Calculated properties

amorphous InGaZnO4 of low density (5.24 g/cm³), H atom (neighbours In at 1.86 Å (which has 4 O), In at 1.94 Å (5 O); nearest O at 2.71 and 2.79 Å) at an O vacancy holding one H (charge +1; as H on metal; the missing O was bonded to 2 In and 1 Zn; nearest metals In at 2.0 Å, In at 2.1 Å, Zn at 2.2 Å, Zn at 3.1 Å and Ga at 3.2 Å)
functional: HSE06 on r2SCAN geometries
remark: such values missed their lab check, which had only other elements; a learned potential made the glass
electric quadrupole coupling constant C_Q of the ²H nucleus: 0.069 MHz
electric field gradient asymmetry parameter: 0.05